Calculated properties

Calculations on dicarbonyl(cyclopentadienyl)(ethyl)ruthenium adsorbed on a full inhibitor layer of acetylacetone (enol) (bound by Hacac → C5H7O2* + ½ H2; 2.5 per nm²) on clean Ru(0001) (supercell area of 1.57 nm²) with r²SCAN+rVV10 yield a shortest distance from the molecule's H to an inhibitor's O of 2.54 Å, a height of the precursor's Ru above the undisturbed layer's top heavy atom of 0.4 Å and a net Bader charge of the adsorbed molecule of -0.01 e.
With r²SCAN+rVV10, we obtain for dicarbonyl(methylcyclopentadienyl)(nitrosyl)molybdenum adsorbed on a full inhibitor layer of acetylacetone (enol) (bound by Hacac → C5H7O2* + ½ H2; 2.7 per nm²) on clean W(110) (supercell area of 1.48 nm²) a shortest distance from the molecule's H to an inhibitor's O of 2.55 Å, a height of the precursor's Mo above the undisturbed layer's top heavy atom of 3.1 Å and a net Bader charge of the adsorbed molecule of -0.01 e.
With r²SCAN+rVV10, we obtain for bis(ethylcyclopentadienyl)ruthenium adsorbed on a full inhibitor layer of methanesulfonic acid (bound by MeSO3H → CH3SO3* + ½ H2; 5.4 per nm²) on clean Cu(111) (supercell area of 1.48 nm²) (remark: the reference layer relaxed to a lower form) a shortest distance from the molecule's H to an inhibitor's O of 2.25 Å, a height of the precursor's Ru above the undisturbed layer's top heavy atom of 3.7 Å and a net Bader charge of the adsorbed molecule of 0.01 e.
With r²SCAN+rVV10, we obtain for (2,4-dimethylpentadienyl)(ethylcyclopentadienyl)ruthenium adsorbed on a full inhibitor layer of acetylacetone (enol) (bound by Hacac + NH2* → C5H7O2* + NH3; 3.4 per nm²) on NH<sub>2</sub>/NH-terminated amorphous Si<sub>3</sub>N<sub>4</sub> (4.3 NH<sub>2</sub>/nm², 4.3 NH/nm²) (supercell area of 1.16 nm²) (remark: one patch of a glass that a learned potential made; the slab has a lower form) a shortest distance from the molecule's H to an inhibitor's O of 2.45 Å, a height of the precursor's Ru above the undisturbed layer's top heavy atom of 2.2 Å and a net Bader charge of the adsorbed molecule of 0.01 e.